Simulation summary

Crystal	System	Functional	Remark	Average back-bond ICOHP to Al before surface modification (bonds that stay intact, surface Al that receives 1 added F) [eV]	Mean ICOHP per intact Al–Al back bond in the modified surface, surface Al carrying 1 added F [eV]
initially bare Al(111), after adsorbing 4.8 F per nm²	0.83 nm² cell	r²SCAN+rVV10	a rebuilt layer, which a real surface needn't reach; from a provisional projection	-1.96	-1.89